Calculated properties

Calculations on Re hopping between interstitial positions in dititanium nitride (P4₂/mnm) with r²SCAN yield a magnetic moment of Re in the lowest-energy state of 0 μ_B, a defect-induced volume change upon relaxation, lowest-energy state of 21.2 Å³ and a closest Re-Ti contact in the lowest-energy structure of 2.19 angstrom.